Computed values

argutite (GeO2), nitrogen at an interstitial site (N_i)
functional: r2SCAN
shortest N–O separation, defect charge +3: 1.39 angstrom